DFT results

Li<sub>3</sub>As [P6<sub>3</sub>/mmc] (300 K) was studied in r2SCAN, where its cutoff frequency for 50% of the phonon heat transport equals 72 cm^-1 and its cutoff frequency for 90% of the phonon heat transport equals 154 cm^-1. Within r2SCAN and HSE06, Sr<sub>2</sub>InRuO<sub>6</sub> [P2<sub>1</sub>/c] is found to have an optical permittivity ε<sub>opt</sub> of 5.04, a vibrational part of the static dielectric constant of 14.9, an optical index n of 2.25, an optical birefringence of 0.010, an electronic zero-frequency reflectivity R(0) of 0.147 and an electronic polarizability of 17.9 Å³ per formula unit.